GaAlTeO6 in P4_2nm / r2SCAN+rVV10 / net magnetic moment μ: 0.00 μB per atom
Sr3Pt2Zn in Pnma / DFT-r2SCAN / net magnetic moment μ: 0.00 μB per atom
Cd12Zn3GeSe16 in I-43m / r2SCAN+rVV10 / net magnetic moment μ: 0.00 μB per atom
CsCuMgS2 in Cmme / DFT-HSE06 / net magnetic moment μ: 0.00 μB per atom